Calculated properties

r²SCAN gives SrMoSiO₆ [P1] a formation energy from the elements of -2.8 eV atom⁻¹.
GGA-PBEsol predicts that Ca₆CoPd₈Si₃ [C2/m] has a formation energy from the elements of -0.7 eV atom⁻¹.
r²SCAN predicts that In(NH₃)F₃ [R3c] has a formation energy from the elements of -1.6 eV atom⁻¹.
r²SCAN predicts that ZnHfO₃ [Imma] has a formation energy from the elements of -2.8 eV atom⁻¹.
r²SCAN predicts that HfMn2Be3 [P6/mmm] (no spin) has a formation energy from the elements of 0.1 eV atom⁻¹.
r²SCAN+U+rVV10 predicts that FeNb₂O₇ [P1̄] has a formation energy from the elements of -2.5 eV atom⁻¹.
r²SCAN+rVV10 predicts that Au₂SbO₃ [Pnn2] has a formation energy from the elements of -0.6 eV atom⁻¹.
r²SCAN+rVV10 predicts that LiMoAsS [R3m] has a formation energy from the elements of -0.8 eV atom⁻¹.
r²SCAN predicts that Zr₂AuIn₂ [Fdd2] has a formation energy from the elements of -0.4 eV atom⁻¹.
r²SCAN+rVV10 gives CoRuWTe₆ [P1̄] a formation energy from the elements of -0.2 eV atom⁻¹.
r²SCAN+rVV10 gives Sn₂WO₄ [R3̄] (spin-restricted) a formation energy from the elements of -1.6 eV atom⁻¹.
r²SCAN gives Mg₃B₂N₄ [I2₁3] a formation energy from the elements of -1.0 eV atom⁻¹.
r²SCAN predicts that Co₂Pd₁₁In₃S₂ [I4/mmm] has a formation energy from the elements of -0.4 eV atom⁻¹.
Experimentally, Cr5O12 (Pbcn) has a formation enthalpy of -2935.1 kJ/mol (298 K). HSE gives Cr₅O₁₂ [R3̄c] a formation energy from the elements of -1.7 eV atom⁻¹.
r²SCAN predicts that GaMoO2 [P-1] has a formation energy from the elements of -1.6 eV atom⁻¹.
r²SCAN+rVV10 predicts that ArYF₃ [P2₁] (spin-restricted) has a formation energy from the elements of -3.4 eV atom⁻¹.
r²SCAN gives LiCrS₂ [P6₃mc] a formation energy from the elements of -1.3 eV atom⁻¹.
r²SCAN+rVV10 predicts that ZnAl₄As₄Se [R3m] has a formation energy from the elements of -0.6 eV atom⁻¹.
r²SCAN gives Lu₁₃Co₁₈H₂₄ [P4/mmm] a formation energy from the elements of -0.5 eV atom⁻¹.
r²SCAN predicts that BaYZrPdAu [P4/nmm] has a formation energy from the elements of -0.6 eV atom⁻¹.
r²SCAN+rVV10 predicts that MgSc₂TaS₆ [Imm2] has a formation energy from the elements of -1.8 eV atom⁻¹.
r²SCAN predicts that ZrTi₃TaN₅ [R3m] has a formation energy from the elements of -1.8 eV atom⁻¹.
r²SCAN gives Zr3Os3AlSi2 [P-62m] a formation energy from the elements of -0.8 eV atom⁻¹.
r²SCAN predicts that HfTa₂C₂ [R3̄m] (spin-restricted) has a formation energy from the elements of -0.9 eV atom⁻¹.
r²SCAN gives MgZn₂O₃ [P2₁] a formation energy from the elements of -2.0 eV atom⁻¹.
r²SCAN gives Pd₁₃Te₂ [P1̄] a formation energy from the elements of -0.1 eV atom⁻¹.
GGA-PBEsol gives FeRhBe₂ [Fm3̄m] a formation energy from the elements of -0.3 eV atom⁻¹.
r²SCAN predicts that LaAl₄Si₃ [P3̄] has a formation energy from the elements of -0.2 eV atom⁻¹.
r²SCAN+rVV10 predicts that MgRu₂Te₅ [Imm2] has a formation energy from the elements of -0.3 eV atom⁻¹.
r²SCAN+rVV10 predicts that MgSn₅N₄ [P2/m] has a formation energy from the elements of -0.1 eV atom⁻¹.
r²SCAN gives Nb₃Mn₂₀C₆ [Fm3̄m] a formation energy from the elements of 0.0 eV atom⁻¹.
As measured, GeS2 (phase not stated) has a formation enthalpy of -125.4 kJ/mol, or -0.4332 eV/atom (298 K). r²SCAN+rVV10 gives 1T-GeS₂ [P3̄m1] (spin-restricted) a formation energy from the elements of -0.3 eV atom⁻¹.